Calculated properties

r2SCAN ΔSCF run on TaN(001)–amorphous SiO2–TaN(001) junction with O added at an areal density of 4.0 nm⁻², N atom (bonded to 6 Ta at 1.98 to 2.79 Å; 1.6 Å into the electrode from the electrode's outer plane) in a stack (remark: atoms' shifts narrowly missed their lab check; one small model of the interface) finished: XPS binding energy of N 1s with respect to the Fermi level, calibrated to a single experimental line = 397.55 eV, N 1s core-level shift (CLS) with respect to the mean line inside the electrode = -0.49 eV
DFT (PBEsol) run on antipolar orthorhombic Pbca Hf0.5Zr0.5O2 with an aluminum cation fraction of 6.25% and a compensating oxygen-vacancy concentration of 1.56% of O sites, -3% biaxial strain relative to the polar phase's (111) plane, lowest-energy orientation for this phase, one Hf15Zr15Al2O63 SQS cell (remark: not checked against measurements) finished: shortest axis of the pseudocubic unit cell = 4.949 Å, middle pseudocubic lattice parameter = 5.005 Å, length of the longest pseudocubic cell edge = 5.166 Å
PBEsol ΔSCF on r2SCAN+rVV10 geometries run on clean (110) surface of molybdenum, C atom (in C2H5; bonded to 2 H and C, and to 3 Mo of the surface) of reacted EtI (split into C2H5 (on Mo) and I (on Mo)), surface coverage 0.89 nm⁻² (remark: not checked against measurements; other products may be lower) finished: core-level C 1s binding-energy shift (relative to C bonded to 2 H, C and I in gaseous EtI, after adding the adsorbate-free surface's work function) = -2.12 eV
transition-state theory on r2SCAN+rVV10 run on SiO2 (amorphous), one Ar atom, single-cell bottleneck in a ring containing 9 silicon and 9 oxygen atoms, center-to-nearest-atom distance 2.57 Å in the pristine glass, closest approach 2.78 Å between Ar and O (remark: not checked against measurements; a learned potential made the glass; uncertain by an order of magnitude or more) finished: decadic logarithm of the gas permeability coefficient in mol·m⁻¹·s⁻¹·Pa⁻¹ for that cell at infinite dilution and 25 °C = -16.6, decadic logarithm of the gas permeability coefficient in mol·m⁻¹·s⁻¹·Pa⁻¹ for that cell at infinite dilution and 200 °C = -15.5, decadic logarithm of the gas permeability coefficient in mol·m⁻¹·s⁻¹·Pa⁻¹ for that cell at infinite dilution and 400 °C = -14.9, decadic logarithm of the gas permeability coefficient in mol·m⁻¹·s⁻¹·Pa⁻¹ for that cell at infinite dilution and 900 °C = -14.3
r2SCAN+rVV10 run on polar Pca2₁ phase of HfO2 with 3.12 cat.% Te, zero stress, single Hf31TeO64 SQS, single domain, axis 1 ∥ long axis, axis 3 ∥ P (fluorite reference) (remark: not checked against measurements) finished: piezoelectric coefficient d33 = -1.7 pm/V, piezoelectric coefficient d31 = -2.8 pm/V, piezoelectric coefficient d32 = -1.7 pm/V, piezoelectric coefficient d15 = -2.4 pm/V, piezoelectric coefficient d24 = 6.4 pm/V, d33,f with in-plane substrate clamping, along c = -3.10 pm/V
DFT (r2SCAN) run on O vacancy with added N near the amorphous Al2O3/amorphous InGaZn4O7 interface, 6.4 Å into the a-InGaZn4O7 from interface 1 (remark: one site in one model; shallow levels aren't counted; includes a wider rearrangement of the stack) finished: stable charge state at the a-InGaZn4O7 VBM = 3 e, q(EF = E_CBM), a-InGaZn4O7 = -1 e
rev-vdW-DF2 run on CCN* on Ru(0001) finished: nearest surface Ru distance from adsorbate C = 2.03 Å, C–C bond length in the adsorbate = 1.40 Å, length of the C–N bond in the adsorbed state = 1.17 Å
ωB97X-D3(BJ) run on gaseous Ru(dmpd), name: (2,4-dimethylpentadienyl)ruthenium finished: Hirshfeld charge on Ru = 0.29 e, Hirshfeld charge on the 2,4-dimethylpentadienyl ligand = -0.29 e, net Hirshfeld spin population at the Ru site = 0.87, Hirshfeld spin population on the 2,4-dimethylpentadienyl ligand = 0.13
r2SCAN+rVV10 run on one Mo atom on free-standing graphene with a Stone-Wales defect (remark: this method missed its lab check) finished: Eb at the lowest-energy site, relative to the free atom (positive = bound) = 1.60 eV, ETS (through-sheet penetration, free atom = 0) = 1.38 eV, adsorption energy at the most stable site relative to bulk Mo, negative if more stable than the bulk = 4.39 eV, transition-state energy of through-layer migration, bulk molybdenum as reference = 7.37 eV, energy relative to an adatom on the pristine sheet at its deepest site = -1.31 eV, transition-state energy of through-layer migration, adatom on the pristine layer as reference = 1.67 eV
RPBE//r2SCAN+rVV10 run on amorphous InGaZnO4 with an areal OH density of 6.9 groups/nm², reaction O-H* + O-SiH2(NHtBu)* → (O)2SiH2* + tBuNH2 (later ligand exchange; following O-H* + SiH2(NHtBu)2 → O-SiH2(NHtBu)* + tBuNH2; the grafted Si is bonded to one O of the surface), lateral cell area of 1.16 nm² (remark: not checked against measurements; may be largely strain; one patch of a glass that a learned potential made) finished: energy of reaction to the adsorbed products (desorption not included) = 0.63 eV
transition-state theory with Eckart tunneling on PBE0-D3(BJ)//ωB97X-D3(BJ) run on the gas-phase protolysis RuCp2 + HI → RuCpI + CpH (remark: the same calculation in ωB97M-V missed its lab check on rates) finished: log10 of the high-pressure-limit rate constant (cm³ molecule⁻¹ s⁻¹) at 100 °C = -29.2, log10 of the high-pressure-limit rate constant (cm³ molecule⁻¹ s⁻¹) at 200 °C = -25.2, log10 of the high-pressure-limit rate constant (cm³ molecule⁻¹ s⁻¹) at 300 °C = -23.0, log10 of the high-pressure-limit rate constant (cm³ molecule⁻¹ s⁻¹) at 400 °C = -21.4
PBE0-D3(BJ)/SMD//B3LYP-D4 run on the aqueous cleavage of the Ge-O bond of Ge(OH)3-OSi(OH)3 (a cluster model of SiGe's oxide) by H3PO4, 3 further explicit waters, etchant at 1 mol/L, associative path (remark: this method missed its lab check) finished: relative Gibbs energy of the post-reaction complex (25 °C, separated reactants as zero) = 3.4 kJ mol⁻¹
hybrid DFT (HSE06) run on tetragonal (P42/nmc) ZrO2 supercell with 12.5 La atoms per 100 cation sites and 3.12 compensating vacancies per 100 O sites, with the dopants filling consecutive cation planes stacked along [001] of the polar phase, σ = 0, Zr28La4O62 supercell (remark: not checked against measurements; the tetragonal cell is distorted, and is tetragonal only on average) finished: calculated electronic band gap (counting any defect levels) = 5.43 eV
ωB97M-V//ωB97X-D3(BJ) run on gaseous GaOI, name: iodooxogallium finished: O(2p) character of the hole left by vertical ionisation = 86 %, Ga(4p) character of the hole left by vertical ionisation = 8 %, RMS radius of the vertically ionized orbital = 1.2 Å
r2SCAN ΔSCF on r2SCAN+rVV10 geometries run on bare NiAl(110), C atom (bonded to O and W; one of 4 alike) of intact adsorbed W(CO)6, coverage 1.08 per nm² (remark: its lab check passed, but had no case like this; at best metastable, as a reacted form is lower) finished: Fermi-referenced C 1s XPS binding energy calibrated to a single measured peak = 286.20 eV
transition-state theory on ωB97M-V//r2SCAN+rVV10 run on OH/NH-covered β-Si3N4(0001), with 6.0 OH nm⁻² and 6.0 NH nm⁻², reaction O-H* + Ru(PhEt)(Et-chd) → O-Ru(Et-chd)(PhEt·H)* (Ru(PhEt)(Et-chd) = (1-ethyl-1,4-cyclohexadiene)(ethylbenzene)ruthenium), surface cell area 1.50 nm², p = 10 Pa (remark: r2SCAN+rVV10 missed its lab check on sticking probabilities; a lower path may exist; the slab has a lower form; with estimated vibrations) finished: log10 of the first-order rate constant for reaction of the adsorbed species, in s⁻¹, at 250 °C = -2.8
ωB97X-D3(BJ) run on gaseous SiF(NMe2), name: (dimethylamido)fluorosilicon finished: zero-point energy = 2.348 eV
RPBE run on HfO2 (space group P2_1/c, No. 14), baddeleyite-type, a < b < c setting, β = 100°, fully relaxed uniaxial tension in the [101] direction (remark: the same calculation in r2SCAN missed its lab check) finished: ideal tensile strength σ_ideal at the first Cauchy stress maximum = 6.15 GPa
transition-state theory on HSE06-D3(BJ)//r2SCAN+rVV10 run on adsorbate-free AlAs(110), reaction In (adatom) + Al (top layer) → In (top layer) + Al (adatom) (an adatom's exchange into the top layer), lateral cell area of 1.36 nm² (remark: not checked against measurements) finished: log10 of the rate constant in s⁻¹ at 400 °C = 0.0, log10 of the rate constant in s⁻¹ at 550 °C = 2.3, log10 of the rate constant in s⁻¹ at 700 °C = 4.0
DFT (r2SCAN) run on oxygen vacancy in amorphous indium–gallium–zinc oxide (In:Ga:Zn atomic ratio 1:3:6), realization no. 8 of the 154-atom cell (remark: a learned potential made the glass; not checked against measurements; the RPA puts such levels lower in energy) finished: (+2/0) charge transition level below the conduction band minimum, between the most stable site of each charge state = -0.32 eV
HISS + transition-state theory with r2SCAN prefactors run on H_i in a-In-Ga-Zn-O (In:Ga:Zn = 2:1:3), averaged over sites (remark: a learned potential made the glass; not checked against measurements; in r2SCAN it would probably ionise first at some sites) finished: common logarithm of the jump frequency in s⁻¹ for the lowest-barrier H migration step among metal cations, charge state -1, at 100 °C = 1.9, common logarithm of the jump frequency in s⁻¹ for the lowest-barrier H migration step among metal cations, charge state -1, at 250 °C = 5.1, common logarithm of the jump frequency in s⁻¹ for the lowest-barrier H migration step among metal cations, charge state -1, at 400 °C = 7.0
DFT (PBEsol) run on IrIn2 (space group Fddd, No. 70), r2SCAN-optimized geometry with lattice parameters a < b < c finished: ⟨vF⟩ = 5.77 ×10⁵ m/s
PBEsol ΔSCF on r2SCAN+rVV10 geometries run on bare Cu(111), O atom (bonded to C, and to 2 Cu of the surface) of intact adsorbed HCHO, coverage 1.14 per nm² (remark: not checked against measurements) finished: O 1s BE shift (after adding the work function of the surface without adsorbates, reference: O attached to C in HCHO vapor) = -4.10 eV
rev-vdW-DF2//r2SCAN+rVV10 run on clean Si(001)-(2×1), reaction SiH2Cl2(g) → SiHCl2* + H* (dissociative adsorption) at neighbouring atoms of two dimers in one row (bare Ge and bare Ge), lateral cell area of 2.36 nm² (remark: not checked against measurements; a state with two lone dangling bonds may have a lower, spin-polarized form) finished: E(product) − E(separated reactants) = -1.20 eV